First-principles data

Formula	System	Theory	Remark	¹¹⁹Sn isotropic hyperfine parameter [MHz]	¹¹⁹Sn dipolar hyperfine coupling T (A∥ = a_iso + 2T) [MHz]
tetragonal rutile tin dioxide	Zn at the Sn position next to Ta at the Sn position, charge 0, spin 1/2, about Cs symmetry, nucleus: Sn with 6 O at 2.03 to 2.09 Å, 4.82 Å from the atom with the most spin, mean of 2 alike	HSE	the isotropic part lacks core polarization	13.0	-0.85